{"compound": "MgSc2SnO6", "space_group": "P-6m2", "method": "r2SCAN", "heat of formation [eV per atom]": -2.9}
{"compound": "CaGaAlSe2TeS", "space_group": "P1", "method": "PBEsol", "heat of formation [eV per atom]": -1.0}